First-principles data

crystal & system & functional & remark & E_seg,min (from a bulk Ir substitutional site, negative if bound) [eV] \\
\hline
P segregant at the Σ11 (113)[1-10] STGB in fcc Ir & one impurity atom per 0.86 nm² & PBEsol & the same calculation in r2SCAN missed its lab check & -0.98 \\
Mn at the Ir/TiN coincidence phase boundary with (111) planes facing each other and Ti-terminated TiN & area per solute 1.02 nm², supercell with 16:13 surface cells, rotation angle 13.9°, in-plane strains in TiN of 0.8% and 0.8% & r²SCAN & not checked against measurements; an idealized interface, with no sites tried inside the TiN & -0.04 \\